First-principles data

Y<sub>4</sub>Rh<sub>3</sub>PtSbTe<sub>3</sub> (#160), temperature: 300 / r2SCAN+rVV10 / maximum directional lattice thermal conductivity at room temperature from the Boltzmann transport equation with r2SCAN: 3.49 W/m-K / directionally averaged lattice thermal conductivity κ<sub>l</sub> at room temperature for a monoisotopic composition (Peierls–Boltzmann equation, r2SCAN): 3.43 W/m-K / four-phonon (4ph) share of scattering among the phonons responsible for heat transport at room temperature from the Peierls–Boltzmann equation in r2SCAN: 7.3 % / phonon mean free path at 50% cumulative lattice thermal conductivity at room temperature (BTE, r2SCAN): 38.9 nm / κ<sub>ph</sub>,a (300 K, r2SCAN BTE): 3.36 W/m-K / BTE-calculated b-direction phonon thermal conductivity κ<sub>ph</sub> at room temperature in r2SCAN: 3.36 W/m-K
La<sub>3</sub>Ag<sub>3</sub>Bi<sub>4</sub> (#220), temperature: 300 / r²SCAN / maximum directional lattice thermal conductivity at room temperature from the Boltzmann transport equation with r2SCAN: 1.45 W/m-K / directionally averaged lattice thermal conductivity κ<sub>l</sub> at room temperature for a monoisotopic composition (Peierls–Boltzmann equation, r2SCAN): 1.45 W/m-K / four-phonon (4ph) share of scattering among the phonons responsible for heat transport at room temperature from the Peierls–Boltzmann equation in r2SCAN: 5.2 % / phonon mean free path at 50% cumulative lattice thermal conductivity at room temperature (BTE, r2SCAN): 32.0 nm / κ<sub>ph</sub>,a (300 K, r2SCAN BTE): 1.45 W/m-K / BTE-calculated b-direction phonon thermal conductivity κ<sub>ph</sub> at room temperature in r2SCAN: 1.45 W/m-K
BeSeO<sub>4</sub> (#82), temperature: 300 / r²SCAN / maximum directional lattice thermal conductivity at room temperature from the Boltzmann transport equation with r2SCAN: 19.09 W/m-K / directionally averaged lattice thermal conductivity κ<sub>l</sub> at room temperature for a monoisotopic composition (Peierls–Boltzmann equation, r2SCAN): 17.82 W/m-K / four-phonon (4ph) share of scattering among the phonons responsible for heat transport at room temperature from the Peierls–Boltzmann equation in r2SCAN: 20.9 % / phonon mean free path at 50% cumulative lattice thermal conductivity at room temperature (BTE, r2SCAN): 37.2 nm / κ<sub>ph</sub>,a (300 K, r2SCAN BTE): 19.09 W/m-K / BTE-calculated b-direction phonon thermal conductivity κ<sub>ph</sub> at room temperature in r2SCAN: 19.09 W/m-K
MgCdTeSe (R3m) / r2SCAN+rVV10 / maximum directional lattice thermal conductivity at room temperature from the Boltzmann transport equation with r2SCAN: 7.02 W/m-K
Ge<sub>4</sub>WO<sub>11</sub> (#2), temperature: 300 / r²SCAN / maximum directional lattice thermal conductivity at room temperature from the Boltzmann transport equation with r2SCAN: 17.27 W/m-K / directionally averaged lattice thermal conductivity κ<sub>l</sub> at room temperature for a monoisotopic composition (Peierls–Boltzmann equation, r2SCAN): 14.12 W/m-K / four-phonon (4ph) share of scattering among the phonons responsible for heat transport at room temperature from the Peierls–Boltzmann equation in r2SCAN: 2.1 % / phonon mean free path at 50% cumulative lattice thermal conductivity at room temperature (BTE, r2SCAN): 79.8 nm / κ<sub>ph</sub>,a (300 K, r2SCAN BTE): 10.09 W/m-K / BTE-calculated b-direction phonon thermal conductivity κ<sub>ph</sub> at room temperature in r2SCAN: 15.04 W/m-K
tungstenite (WS<sub>2</sub>) (#194) / r2SCAN+rVV10 / maximum directional lattice thermal conductivity at room temperature from the Boltzmann transport equation with r2SCAN: 201.54 W/m-K / Δκ<sub>L</sub>/κ<sub>L</sub> from natural to isotopically pure composition (r2SCAN+vdW, 300 K): 36.6 %
Cs<sub>2</sub>Ag<sub>2</sub>Cu<sub>2</sub>TaVTe<sub>8</sub> (#3) / r2SCAN+rVV10 / maximum directional lattice thermal conductivity at room temperature from the Boltzmann transport equation with r2SCAN: 0.90 W/m-K
BaLa<sub>4</sub>Si<sub>3</sub>O<sub>13</sub> (#174) / r²SCAN / maximum directional lattice thermal conductivity at room temperature from the Boltzmann transport equation with r2SCAN: 2.15 W/m-K